DFT results

| crystal | space group | theory | formation energy [eV/atom] |
|---|---|---|---|
| monoclinic Ca₄Hf₄O₁₁ | Pm | DFT (r2SCAN) | -3.47 |
| orthorhombic Y₂InSe | Cmcm | DFT (r2SCAN) | -1.33 |
| trirutile CrTa₂O₆ | P4₂/mnm | DFT (r2SCAN) | -2.85 |
| orthorhombic ZrGe₂ (zirconium digermanide) | Cmcm | DFT-PBEsol | -0.70 |
| tetragonal ordered CuIn₀.₅Ga₀.₅Te₂ | I4̄ | HSE06+D3 | -0.33 |
| rhombohedral Y₂GeI₂ | R3̄m | r²SCAN+D4 | -1.45 |
| tetragonal Ba₄Fe₂S₄I₅ | I4/m | DFT (r2SCAN) | -1.77 |
| orthorhombic CaCd₃O₄ | Imm2 | DFT (r2SCAN) | -1.69 |
| CaGeTe2 | R-3m | DFT (r2SCAN) | -0.89 |
| rhombohedral cadmium metastannate | - | hybrid DFT (HSE06) | -1.46 |
| tetragonal PbLaO | P4/nmm | DFT (r2SCAN) | -2.35 |
| Ga3BN4 | Cm | hybrid DFT (HSE06) | -0.47 |